Simulation summary

At the HISS level, a-InGaZnO₄ (cooled at 270 K/ps) with interstitial H (168-atom cell, configuration 7, Fermi energy at the conduction band edge, ½H₂ reference) (remark: a learned potential made the glass; not checked against measurements) shows a ΔE_f of the most stable configuration among the sites, q = +1 of -0.88 eV and an E_form at the most stable site (q = -1, hydride only for q = -1) of 0.31 eV.